ErH3 (Fm-3m): theory against experiment

### Bulk modulus
| source | value | notes |
|---|---|---|
| lab | 81 GPa | fcc metal sublattice, high-pressure phase, extrapolated to zero pressure, pressure derivative fixed at 4, equation of state fit |
| DFT-r2SCAN | 107 GPa | calculated |